Computed values

scandium gallium aluminum nitride ScGaAl2N4 (Cmmm), uniaxial strain ∥ [100]: +0.75% / GGA-PBEsol (remark: without LO-TO splitting) / maximum zone-center phonon frequency (no LO-TO splitting) 732 cm-1
zirconium niobium titanium nitride Zr3Nb2TiN6 (P3m1) / GGA-PBEsol (remark: without LO-TO splitting) / maximum zone-center phonon frequency (no LO-TO splitting) 663 cm-1
tin indium oxide Sn3InO (Pm-3m), -1% (001) biaxial strain / r²SCAN (remark: without LO-TO splitting) / maximum zone-center phonon frequency (no LO-TO splitting) 82 cm-1
Sr3PtO4 (I4/mmm), on the lattice of Ba3PtO4 / GGA-PBEsol (remark: without LO-TO splitting) / maximum zone-center phonon frequency (no LO-TO splitting) 573 cm-1
Au2C (P63/mmc) / GGA-PBEsol (remark: without LO-TO splitting) / maximum zone-center phonon frequency (no LO-TO splitting) 266 cm-1
scandium lithium sulfide ScLiS2 (P3m1) / PET-MAD-S 1.6 (machine-learned potential) (remark: without LO-TO splitting) / maximum zone-center phonon frequency (no LO-TO splitting) 409 cm-1
AgInAt4 (I-4) / PET-MAD-S 1.6 (machine-learned potential) (remark: without LO-TO splitting) / maximum zone-center phonon frequency (no LO-TO splitting) 159 cm-1
MgSnPSb (I212121) / PET-OMAD-S (machine-learned potential) (remark: without LO-TO splitting) / maximum zone-center phonon frequency (no LO-TO splitting) 328 cm-1
GaAsO4 (I-4) / SevenNet-0 (machine-learned potential) (remark: without LO-TO splitting) / maximum zone-center phonon frequency (no LO-TO splitting) 859 cm-1
cesium thallium indium bromide CsTlIn2Br4 (P2/m) / PET-OMat-S (machine-learned potential) (remark: without LO-TO splitting) / maximum zone-center phonon frequency (no LO-TO splitting) 91 cm-1
SnCl3Br (Pmn21) / HSE06+D3 (remark: without LO-TO splitting) / maximum zone-center phonon frequency (no LO-TO splitting) 391 cm-1
cadmium tin selenide Cd5Sn3Se8 (R-3m) / r²SCAN (remark: without LO-TO splitting) / maximum zone-center phonon frequency (no LO-TO splitting) 155 cm-1
intermetallic MnCuZn6 (P4/mmm), +2% equibiaxial strain in (001), other strain components zero / HSE (remark: without LO-TO splitting) / maximum zone-center phonon frequency (no LO-TO splitting) 190 cm-1
MgScTi (P4/nmm) / GGA-PBEsol (remark: without LO-TO splitting) / maximum zone-center phonon frequency (no LO-TO splitting) 249 cm-1
intermetallic Ti6ZnSn (Pm-3) / GGA-PBEsol (remark: without LO-TO splitting) / maximum zone-center phonon frequency (no LO-TO splitting) 322 cm-1
YCo2BSi (I4mm) / SevenNet-l3i5 (machine-learned potential) (remark: without LO-TO splitting) / maximum zone-center phonon frequency (no LO-TO splitting) 439 cm-1
intermetallic YZn2Ga2 (I4/mmm), under 1.5 GPa / GGA-PBEsol (remark: without LO-TO splitting) / maximum zone-center phonon frequency (no LO-TO splitting) 272 cm-1
Sn4TiS4Se6 (P3m1) / r2SCAN+D3(BJ) (remark: without LO-TO splitting) / maximum zone-center phonon frequency (no LO-TO splitting) 338 cm-1
TaO (R-3m), at 16 GPa / HSE (remark: without LO-TO splitting) / maximum zone-center phonon frequency (no LO-TO splitting) 443 cm-1
scandium titanium niobium germanide Sc2TiNbGe2 (P-4m2) / MACE-MPA-0 (machine-learned potential) (remark: without LO-TO splitting) / maximum zone-center phonon frequency (no LO-TO splitting) 256 cm-1
Zn4S2SeTe (Cm), same cell size and shape as Sn4S2SeTe / GGA-PBEsol (remark: without LO-TO splitting) / maximum zone-center phonon frequency (no LO-TO splitting) 331 cm-1
intermetallic TiFe4Pd (F-43m) / MACE-MPA-0 (machine-learned potential) (remark: without LO-TO splitting) / maximum zone-center phonon frequency (no LO-TO splitting) 265 cm-1
HfMoSi2C4 (P3m1), +1% (0001) biaxial strain / r²SCAN (remark: without LO-TO splitting) / maximum zone-center phonon frequency (no LO-TO splitting) 886 cm-1
Si3Sb4 (P63/m) / HSE (remark: without LO-TO splitting) / maximum zone-center phonon frequency (no LO-TO splitting) 357 cm-1